alpha-Ta₂C [No. 164] | GGA-PBEsol (remark: without LO-TO splitting) | highest optical phonon frequency at Γ 667 1/cm
In2AlBZrO6 [R3m], on the lattice of Ag2AlBZrO6 | r²SCAN | calculated minimum direct band gap 2.187 eV
TiSiO₄ [No. 5], (001) in-plane biaxial strain of +1.5% | GGA-PBE | lattice parameter a 5.728 Å | b-axis length 9.922 Å | length of lattice vector c 9.020 Å | D_calc 1.813 g/cm^3 | mean NN distance 1.685 Å | shortest Ti–X distance (X in the first shell) 1.812 Å
PdCoFe₂ [No. 160], same cell size and shape as Fe₂CoNi | RPBE | DOS near EF (about ±0.2 eV) 1.093 states/eV per atom | mean carrier speed at the Fermi energy 2.342 10⁵ m/s | spin polarisation in the vicinity of the Fermi level -65.48 % | largest on-site spin moment 2.717 Bohr magnetons